gaseous IrOBr2, name: dibromooxoiridium; ωB97X-D3(BJ); Hirshfeld charge of the iridium atom: 0.32 e; Hirshfeld charge of the oxygen atom: -0.17 e; Hirshfeld charge per Br atom: -0.07 e; Hirshfeld spin density on Ir: 0.58; Hirshfeld spin density on O: 0.37; per-atom Br Hirshfeld spin population: 0.02
wurtzite AlN with As on 8.33% of the anion sites, stress-free, Al48N44As4 cell, single domain; r²SCAN (remark: the same calculation in r2SCAN+rVV10 missed its lab check); piezoelectric coefficient d33: 4.6 pm/V; piezoelectric coefficient d31: -1.8 pm/V; piezoelectric coefficient d15: -2.5 pm/V; effective piezoelectric coefficient d33,f of a clamped film along c: 3.71 pm/V
amorphous InZnO_x (In/Zn = 1/3), O atom (bonded to 3 In and 1 Zn; 3.13 Å from the defect) at an O vacancy holding one H (charge +1; as H on metal; the missing O was bonded to 1 In and 3 Zn; nearest metals Zn at 2.0 Å, Zn at 2.0 Å, In at 2.4 Å, Zn at 2.4 Å and Zn at 3.2 Å); LAK on r2SCAN geometries (remark: such values missed their lab check; a learned potential made the glass); NQCC C_Q for ¹⁷O: 2.86 MHz
AlRu [Pm-3m], [1-10]-oriented step edge on the (110) face, unreconstructed, one layer high, from the vicinal (3 3 -1) surface with terraces 8.9 Å wide, lowest-energy edge termination in PBEsol at midway chemical potentials, whose least coordinated atom is Al with 7 neighbours, with 0.5 more Al atoms per period than the crystal and its terraces would have; r2SCAN+rVV10 on rescaled PBEsol geometries (remark: such dipoles came out smaller than the few measured ones); step dipole moment per repeat unit (positive when it reduces the work function): 0.081 D
zinc-blende GaAs [F-43m], (N(As)–H(i)) defect complex, in its lowest form at each charge; HSE06; change in defect formation energy at -1.5% volumetric strain under hydrostatic deformation, charge state 0: -79 meV; change in defect formation energy at +1.5% volumetric strain under hydrostatic deformation, charge state 0: 73 meV; formation energy relative to the unstrained crystal at -2% biaxial strain in the (001) plane, most stable orientation, defect charge 0: -141 meV; formation energy relative to the unstrained crystal at +2% biaxial strain in the (001) plane, most stable orientation, defect charge 0: 96 meV; change in defect formation energy at -1% strain under uniaxial stress along [110] for charge state 0, most favorable orientation: -77 meV; change in defect formation energy at +1% strain under uniaxial stress along [110] for charge state 0, most favorable orientation: -22 meV
amorphous SiO2 with 4.1 OH per nm², etch step (*O)2Si(OH)2 + HF(g) → (*O)2SiF(OH) + H2O(g) (HF replacing OH), at a site where one Si atom starts bonded to O at 1.60, O at 1.63, O at 1.64, O at 1.64 Å, 1.45 nm² cell; HSE06-D3(BJ)//r2SCAN+rVV10 (remark: not checked against measurements; one patch of a glass that a learned potential made; one site of one small amorphous model; the surface is metastable, as it has a lower form); ΔE_ads before reaction (negative if bound): -0.56 eV; energy of reaction between the separated reactants and the separated products: -0.19 eV; minimum ΔE_rxn over the sites sampled (separated reactants → separated products): -0.27 eV; ΔE_rxn (separated reactants → adsorbed products, before desorption): -0.25 eV; product desorption energy: 0.06 eV
IrF6 + Al(CH3)2Cl → IrClF5 + Al(CH3)2F ligand-exchange transition state in the gas phase, quartet path; ωB97X-D3(BJ); absolute value of the imaginary frequency: 150 1/cm; Hirshfeld fragment charge (first reactant): -0.43 e; sum of atomic spin populations over the first reactant: 2.01
clean (110) surface of tungsten, full inhibitor layer of acetylacetone (enol) (bound by Hacac → C5H7O2* + ½ H2), 1.48 nm² cell, 2.7 molecules per nm²; r2SCAN+rVV10 (remark: this form may be reached only by further steps); maximum opening diameter after the weakest-bound molecule is lost: 5.1 Å; fractional surface coverage by the molecules' van der Waals spheres: 0.91; diameter of the largest opening between the molecules: 1.3 Å; mean h_top of the molecules, measured from the surface: 4.1 Å